Calculated properties

PBEsol ΔSCF on r2SCAN+rVV10 geometries run on bare Ru(0001), Cl atom (in Cl4Mo; bonded to Mo, and to Ru of the surface; one of 2 alike) of the adsorbed product of the step MoCl5 → MoCl4* + Cl*, coverage 0.99 per nm² (remark: its lab check passed, but had no case like this; the product may have lower forms) finished: core-level Cl 2p3/2 binding energy (from the Fermi level, calibrated to one measured line) = 198.62 eV
r2SCAN ΔSCF on r2SCAN+rVV10 geometries run on a-SiO2 (4.1 OH/nm²), Cl atom (bonded to Al; accepting an H bond from O; one of 2 alike) of intact adsorbed AlMeCl2, adsorbate coverage of 0.69 per nm² (remark: its lab check passed, but had no case like this; one small patch, and a learned potential made the glass; the surface is metastable, as it has a lower form) finished: core-level Cl 2p3/2 binding energy (from the vacuum level of the adsorbate-free surface, calibrated to one measured line) = 204.83 eV
HSE06 ΔSCF on r2SCAN+rVV10 geometries run on a-HfO2 (6.7 OH/nm²), Cl atom (bonded to Hf; accepting an H bond from O; one of 3 alike) of intact adsorbed HfCl4, adsorbate coverage of 0.84 per nm² (remark: its lab check passed, but had no case like this; one small patch, and a learned potential made the glass) finished: core-level Cl 2p3/2 binding energy (from the vacuum level of the adsorbate-free surface, calibrated to one measured line) = 203.11 eV
PBEsol ΔSCF on r2SCAN+rVV10 geometries run on hydroxylated α-Al2O3(0001) (15.3 bridging OH/nm²), Cl atom (in Cl3Zr; bonded to Zr; accepting an H bond from O; Cl-Zr 2.46 Å) of the adsorbed product of the step O-H* + ZrCl4 → O-ZrCl3* + HCl, adsorbate coverage of 0.73 per nm² (remark: its lab check passed, but had no case like this; the product may have lower forms) finished: core-level Cl 2p3/2 binding energy (from the vacuum level of the adsorbate-free surface, calibrated to one measured line) = 202.43 eV